Calculated properties

1. Mg₃BN₃ (magnesium boron nitride) (space group P4/mmm, no. 123): PET-OMAD-S (machine-learned potential) shear modulus (Hill average) 61.53 GPa, Young's modulus (Hill average) 157.9 GPa, elastic constant C11 263.0 GPa, elastic constant C12 32.10 GPa, elastic constant C13 59.55 GPa, elastic constant C33 264.9 GPa
2. Mg₂In₃GaO₈ (space group R3̄m, no. 166): MACE-MPA-0 (machine-learned potential) shear modulus (Hill average) 58.20 GPa, Young's modulus (Hill average) 152.1 GPa, elastic constant C11 217.3 GPa, elastic constant C12 93.69 GPa, elastic constant C13 80.69 GPa, elastic constant C33 237.7 GPa
3. CaCu₂Zn₃ (space group P6/mmm, no. 191): PET-OMAD-S (machine-learned potential) shear modulus (Hill average) 44.86 GPa, Young's modulus (Hill average) 114.3 GPa, elastic constant C11 129.5 GPa, elastic constant C12 47.96 GPa, elastic constant C13 61.85 GPa, elastic constant C33 169.3 GPa
4. BaAu₂Cu₃ (space group P6/mmm, no. 191): PET-OMat-S (machine-learned potential) shear modulus (Hill average) 28.80 GPa, Young's modulus (Hill average) 76.99 GPa, elastic constant C11 105.1 GPa, elastic constant C12 51.84 GPa, elastic constant C13 66.92 GPa, elastic constant C33 140.9 GPa